First-principles data

Compound & System & Theory & Remark & Quadrupole coupling C_Q of ¹⁷O [MHz] \\
\hline
underdense amorphous InGaZnO$_4$ of density 4.75 g/cm³ & O atom (bonded to 1 In and 2 Zn at 1.88 to 2.14 Å), defect-free, quenched sample 1 & r2SCAN with semicore states & such values missed their lab check; a learned potential made the glass; the sign means little, as η is near 1 & -3.28 \\